r2SCAN meta-GGA run on Li₄AsF in Cmc2₁, no. 36 finished: average Li Bader charge = 0.87 e, average As Bader charge = -2.50 e, average F Bader charge = -1.00 e
r2SCAN+rVV10 shifted to the HSE06 gap run on CsBiGeTe₃ in P2₁/m, no. 11 finished: n_∞ = 3.36, ε_inf = 11.3, optical constant n at 589 nm = 3.74, static electronic birefringence = 0.748, birefringence at 589 nm = 0.802, energy at which direct absorption first reaches 1 per micrometre = 1.47 eV
r2SCAN meta-GGA run on Ca₂RhAu in P4/mmm, no. 123 finished: imaginary part of the dielectric constant due to interband transitions at 0.5 eV = 70, imaginary part of the dielectric constant due to interband transitions at 0.75 eV = 83, imaginary part of the dielectric constant due to interband transitions at 1 eV = 45, imaginary part of the dielectric constant due to interband transitions at 1.25 eV = 33, imaginary part of the dielectric constant due to interband transitions at 1.5 eV = 17, imaginary part of the dielectric constant due to interband transitions at 2 eV = 10
r2SCAN+U run on BaFe(SO₄)₂ in P1̄, no. 2 finished: modulus of rigidity (G) = 29.4 GPa, modulus of elasticity in tension = 71.3 GPa, Poisson coefficient = 0.21, mass density = 3.90 g cm⁻³, B = 40.9 GPa, A_U = 0.37
r2SCAN+rVV10 run on La₈AsP₃Te₄ in R3̄m, no. 166 finished: imaginary part of the dielectric constant due to interband transitions at 0.5 eV = 9.7, imaginary part of the dielectric constant due to interband transitions at 0.75 eV = 5.9, imaginary part of the dielectric constant due to interband transitions at 1 eV = 8.2, imaginary part of the dielectric constant due to interband transitions at 1.25 eV = 3.0, imaginary part of the dielectric constant due to interband transitions at 1.5 eV = 1.6, imaginary part of the dielectric constant due to interband transitions at 2 eV = 1.6
r2SCAN meta-GGA run on Y4GeSiS2 in I-4m2 finished: plasma energy ħω_p = 1.99 eV, Fermi velocity v_F (rms) = 5.01 ×10⁵ m/s, resistivity–mean free path product (ρλ) = 65.1 ×10⁻¹⁶ Ω m², minimum plasma energy ħω_p = 1.97 eV, largest intraband plasma frequency = 2.03 eV, resistivity × MFP along the best axis = 61.9 ×10⁻¹⁶ Ω m²
r2SCAN meta-GGA run on pyrochlore Ho₂Ru₂O₇ finished: mean Bader atomic volume of holmium = 12.6 Å^3, mean Bader atomic volume of ruthenium = 11.1 Å^3, mean Bader atomic volume of oxygen = 11.7 Å^3
r2SCAN meta-GGA run on CdGaON in Pca2₁, no. 29 finished: conduction-band effective mass = 0.16 m_0
r2SCAN meta-GGA run on AcNpO₄(OH)₂ in P1̄, no. 2 finished: mean Bader atomic volume of actinium = 22.7 Å^3, mean Bader atomic volume of neptunium = 13.4 Å^3, mean Bader atomic volume of oxygen = 16.3 Å^3, mean Bader atomic volume of hydrogen = 2.0 Å^3
r2SCAN meta-GGA run on Ta₄C₂PS in P6̄m2, no. 187 finished: C_abs/V of a small sphere in water (400–700 nm) = 19 μm²/μm³, C_abs/V of a small sphere in water (700–1350 nm) = 3.8 μm²/μm³
r2SCAN meta-GGA run on Co2NiCu in R3m finished: magnetic moment = 0.00 Bohr magnetons per atom
r2SCAN meta-GGA run on Sr₂Ni₅Zn₁₂ in R3̄m, no. 166 finished: unscreened plasma energy of the conduction electrons = 3.74 eV, smallest principal Drude plasma energy ħω_p = 3.08 eV, energy of the lowest plasmon mode = 12.28 eV, quasi-static Q_LSPR (−ε_1/ε_2) at 633 nm = 0.41, solar absorptance at zero transmittance = 35 %, T_lum (film thickness 10 nm) = 29 %